Calculated properties

HfSc7As4 (space group I-42m); MS-B86bl; formation energy -0.96 eV per atom
Ag3In2GaSe6 (space group C2); r²SCAN; formation energy -0.53 eV per atom
KCuFCl2 (space group I4/mcm); GGA-PBEsol; formation energy -1.45 eV per atom
SrCaIr3Rh (space group R3m); OFR2; formation energy -0.36 eV per atom
Pt2AuTe3 (space group P-3m1); r²SCAN; formation energy -0.29 eV per atom
spinel ZnGa2O4 (space group Fd-3m); r²SCAN; formation energy -2.04 eV per atom
Sr2CdPAs (space group Cmc21); GGA-PBEsol; formation energy -0.96 eV per atom
Au4In4TeSe7 (space group Pm); LDA (remark: doubtful: it includes the strain energy of another functional's geometry); formation energy -0.24 eV per atom